DFT results

r2SCAN+rVV10 run on triclinic Al2ZnTe2Se2 in P1, #1, at 300 K finished: median mean free path (MFP) of heat-conducting phonons = 110 nm, median heat-carrier speed = 2.1 km s⁻¹, thermal-conductivity-weighted median phonon lifetime = 46 ps
r2SCAN+rVV10 run on monoclinic Pt2GeO6 in C2/m, #12, at 600 K finished: κ_lat (a axis) = 17 W/m-K, κL along b = 45 W/m-K, LTC along the c-axis = 14 W/m-K
r2SCAN + spin-orbit coupling run on BaAg2GeSe4 in I222, electrons (remark: The undoped crystal's own electrons and holes change the coefficient by 10 μV/K or more up to 10¹⁸ per cm³ at 600 K and up to 10¹⁹ at 900 K, and the second set's often at heavier doping and lower temperature too. Those values hang on the gap, and on giving electrons and holes the same relaxation time. r2SCAN usually makes a gap too narrow. HSE06 gives these bands a gap of 0.93 eV) finished: absolute Seebeck coefficient S(T = 900 K) at doping level N = 1e+18 cm⁻³ = -63 μV/K, absolute Seebeck coefficient S(T = 900 K) at doping level N = 1e+19 cm⁻³ = -306 μV/K, absolute Seebeck coefficient S(T = 900 K) at doping level N = 1e+20 cm⁻³ = -193 μV/K, absolute Seebeck coefficient S(T = 900 K) at doping level N = 1e+21 cm⁻³ = -81 μV/K
r2SCAN run on monoclinic LaBS3 in P21/m, #11, at 300 K finished: κ_lat = 0.94 W/m-K, κL (isotopically pure) = 0.98 W/m-K, κ_lat (grain size 100 nm) = 0.87 W/m-K, lattice thermal diffusivity = 0.61 mm²/s, ρc_v = 1.55 MJ/(m³ K), heat-capacity-weighted phonon–phonon linewidth in per cent of frequency = 6.9